DFT results

We ran PBEsol on the (010) surface of Y4InN5 [Immm] (4.8 Å film) and found that its surface energy is 0.99 J/m².
We ran LDA on the (100) surface of Pt2GeSi [Pmn21] (3.6 Å film) (remark: doubtful: it includes the strain energy of another functional's geometry) and found that its surface energy is 1.24 J/m².